Calculations on a sheet of Sc2CF2 in R-3m (3 layers) with HSE12 yield a calculated energy gap of 2.21 eV.